DFT results

BiLa2Sb4 (space group P-4m2, tetragonal) was studied in r2SCAN+rVV10, where its electric field gradient (EFG) Vzz at lanthanum nuclei equals 5.64 ×10²¹ V/m², its (Vxx − Vyy)/Vzz at the La site equals 0.52, its La quadrupolar coupling constant CQ (absolute value) equals 28.1 MHz, its highest La NQR frequency equals 5.85 MHz, its electric field gradient (EFG) Vzz at bismuth nuclei equals 16.7 ×10²¹ V/m² and its (Vxx − Vyy)/Vzz at the Bi site equals 0.00.
Within DFT-r2SCAN, PdCoSb2 (space group P-3m1, trigonal) is found to have a C11 of 183 GPa, a C12 of 95.4 GPa, a C13 of 75.3 GPa, a C33 of 199 GPa, a C44 of 57.4 GPa and a C14 of 8.9 GPa.
Within r2SCAN + spin-orbit coupling, LuIO3F2 (space group C2, monoclinic) is found to have a valence-band spin-splitting energy of 0.00 meV, a spin-splitting parameter α of the valence band of 0.07 eV Å, a spin-orbit-induced spin splitting in the conduction band of 130 meV and a coefficient α of the linear-in-k spin splitting in the conduction band of 0.45 eV Å.
InMn4Nb (space group F-43m, cubic) was studied in DFT-r2SCAN, where its reflectivity at 450 nm equals 54 %, its reflectivity at 550 nm equals 61 %, its reflectivity at 633 nm equals 64 % and its reflectivity at 650 nm equals 64 %.
FePt2 (space group Immm) was studied in DFT-r2SCAN, where its ωp equals 6.11 eV, its root-mean-square Fermi velocity equals 5.97 ×10⁵ m/s, its resistivity–mean free path product (ρλ) equals 9.18 ×10⁻¹⁶ Ω m², its lowest free-carrier plasma energy equals 5.25 eV, its max. plasma freq. equals 7.53 eV and its product of resistivity and electron mean free path along the most favourable axis equals 5.81 ×10⁻¹⁶ Ω m².
Within DFT-r2SCAN, BaCa2Ga2Ge2 (space group Immm) is found to have an average Bader volume per Ba atom of 27.1 Å3, an average Bader volume per Ca atom of 16.1 Å3, an average Bader volume per Ga atom of 24.5 Å3 and an average Bader volume per Ge atom of 38.1 Å3.
Ru3Nb2Ca (space group P4/mmm, tetragonal) was studied in DFT-r2SCAN, where its Ca 3d projected DOS at the Fermi level (states/eV per Ca atom) equals 0.15, its Nb 4d projected DOS at the Fermi level (states/eV per Nb atom) equals 0.29 and its Ru 4d projected DOS at the Fermi level (states/eV per Ru atom) equals 0.33.
Within DFT-r2SCAN, Zr4Rh7Ge6 (space group Im-3m) is found to have a reflectivity at 450 nm of 51 %, a reflectivity at 550 nm of 55 %, a reflectivity at 633 nm of 51 % and a reflectivity at 650 nm of 53 %.
CrMn2SnN (space group P4/mmm) was studied in r2SCAN + spin-orbit coupling, where its MCA constant equals -0.53 MJ/m³ and its anisotropy energy E_ani equals -0.077 meV per magnetic atom.
Within DFT-r2SCAN, Zr6NbZn5 (space group Immm) is found to have a reflectivity at 450 nm of 54 %, a reflectivity at 550 nm of 54 %, a reflectivity at 633 nm of 54 % and a reflectivity at 650 nm of 53 %.
Within DFT-r2SCAN, Zn3Au4Sr2Ge (space group P-4m2, tetragonal) is found to have a reflectivity at 450 nm of 71 %, a reflectivity at 550 nm of 71 %, a reflectivity at 633 nm of 73 % and a reflectivity at 650 nm of 72 %.
Sc5GeS4 (space group I4/m) was studied in DFT-r2SCAN, where its S quadrupolar coupling constant CQ (absolute value) equals 0.705 MHz and its highest S NQR frequency equals 0.391 MHz.
Within DFT-r2SCAN, In2Mg5 (space group Ibam, orthorhombic) is found to have an absorptive part of the interband relative permittivity at 3 eV of 8.4 and an absorptive part of the interband relative permittivity at 5 eV of 1.4.
monoclinic BaBiO3 (space group C2/m) was studied in DFT-r2SCAN, where its energy above the ground-state hull equals 0.0 meV atom⁻¹, its cohesive energy per atom equals 4.56 eV/atom, its mass per unit volume equals 7.90 g/cm3 and its ΔEf with SOC equals -1.897 eV/atom. Experiment gives BaBiO3 (orthorhombic) a density of 7.88 g/cm³.
Within r2SCAN+rVV10, Ca3Fr2I8 (space group C2/m, monoclinic) is found to have an average Bader volume per Fr atom of 45.4 Å3, an average Bader volume per Ca atom of 14.7 Å3 and an average Bader volume per I atom of 56.3 Å3.
InAu6Mn (space group C2/m, monoclinic) was studied in DFT-r2SCAN, where its formation enthalpy equals -0.18 eV/atom.
Within r2SCAN+rVV10, ScRb3Sb2 (space group Ibam, orthorhombic) is found to have an average Bader volume per Rb atom of 34.0 Å3, an average Bader volume per Sc atom of 14.3 Å3 and an average Bader volume per Sb atom of 66.2 Å3.
Within r2SCAN+rVV10, C6H5Br3Se (space group C2/c, monoclinic) is found to have an occupation n_2p per C atom of 3.1, an occupation n_1s per H atom of 0.7, a H 1s-band center vs. VBM (occupied states) of -5.57 eV, an occupation n_4p per Se atom of 3.4, an occupation n_4p per Br atom of 5.2 and a Br 4p-band center vs. VBM (occupied states) of -1.84 eV.
Within DFT-r2SCAN, ScHoS3 (space group Pnma, orthorhombic) (remark: 4f levels left out) is found to have an energy above the ground-state hull of 9 meV atom⁻¹ and a mass per unit volume of 4.82 g/cm3.
Within r2SCAN+rVV10, Bi6PdIr (space group R-3, rhombohedral) is found to have a mean net atomic charge of Ir from Bader analysis of -0.91 e, a mean net atomic charge of Pd from Bader analysis of -0.52 e and a mean net atomic charge of Bi from Bader analysis of 0.24 e.
Within DFT-r2SCAN, AlAgCsF6 (space group Pnma, orthorhombic) is found to have a bulk modulus B0 of 46 GPa.
Within r2SCAN+rVV10 shifted to the HSE06 gap, Cs2AcScSe4 (space group P2/m) is found to have a static index of refraction (electronic only) of 2.30, an optical permittivity ε_opt of 5.27, an index of refraction at 589 nm of 2.48, a long-wavelength birefringence of 0.101, a birefringence at a wavelength of 589 nm of 0.161 and a threshold energy for direct absorption of 1 per micrometer of 2.77 eV.
MnY6Sb2 (space group P-62m, hexagonal) was studied in r2SCAN+rVV10 (remark: metallic, and in good metals electrons carry most of the heat), where its Pugh ratio (K/G) equals 1.55, its longitudinal sound velocity equals 4.50 km/s, its shear-wave speed cs equals 2.65 km/s, its average sound speed v_avg equals 2.94 km/s, its characteristic Debye temperature Θ equals 288 K and its minimum lattice thermal conductivity equals 0.59 W/mK.
Sc5CoZn4 (space group P4/mmm) was studied in DFT-r2SCAN, where its mean net atomic charge of Sc from Bader analysis equals 1.45 e, its mean net atomic charge of Co from Bader analysis equals -1.62 e and its mean net atomic charge of Zn from Bader analysis equals -1.40 e.
Within r2SCAN+rVV10, Ni2PtS6 (space group C2/m) is found to have a mean net atomic charge of Ni from Bader analysis of 0.75 e, a mean net atomic charge of Pt from Bader analysis of 0.54 e and a mean net atomic charge of S from Bader analysis of -0.34 e.
Within DFT-r2SCAN, ScMgCu3Se4 (space group P-43m, cubic) is found to have a modulus of rigidity of 23.5 GPa, an elastic modulus (E) of 62.8 GPa, a negative ratio of transverse to axial strain of 0.33, a mass per unit volume of 4.86 g/cm3, an incompressibility K of 63.0 GPa and a universal elastic anisotropy index of 0.02.
OsOBr2 (space group Immm) was studied in r2SCAN+rVV10, where its mean net atomic charge of Os from Bader analysis equals 1.51 e, its mean net atomic charge of O from Bader analysis equals -0.94 e and its mean net atomic charge of Br from Bader analysis equals -0.28 e.
Ga2SbAs (space group I-42d) was studied in r2SCAN+rVV10, where its nearest-neighbour Ga–As distance equals 2.46 Å and its nearest-neighbour Ga–Sb distance equals 2.63 Å.
Within DFT-HSE06, PdH2I4 (space group P-1) is found to have a computed smallest direct band-gap energy Eg,dir of 2.04 eV, a computed band gap with SOC of 1.47 eV and a computed smallest same-k valence-to-conduction gap with SOC of 1.96 eV.
Within DFT-r2SCAN, Mg2SrSi2 (space group P2_1/m, monoclinic) is found to have a reflectivity at 450 nm of 52 %, a reflectivity at 550 nm of 47 %, a reflectivity at 633 nm of 44 % and a reflectivity at 650 nm of 43 %.
IrNaK2O4 (space group I-4, tetragonal) was studied in DFT-r2SCAN, where its effective valence band density of states (300 K) equals 7.9e+20 cm⁻³, its VB1–VB2 splitting in the spin channel of the VBM equals 0.00 eV and its depth of the opposite-spin valence-band top below the VBM equals 0.90 eV.
cubic CrAgCs2Cl6 was studied in r2SCAN+U+rVV10 shifted to the HSE06 gap, where its threshold energy for direct absorption of 10 per micrometer equals 3.37 eV, its α at 589 nm (direct transitions only) equals 0.00 per μm and its ideal solar cell efficiency for a 0.5 μm thick absorber with direct absorption only equals 1.8 %.